Calculated properties

Gd2Ni(SO4)2(TeO3)2 (P-1); r²SCAN+U (remark: the magnetic order is undecided); magnetic polarization J 0.64 T; energy of the lowest non-ferromagnetic order relative to the ferromagnetic state 0.0 meV per magnetic atom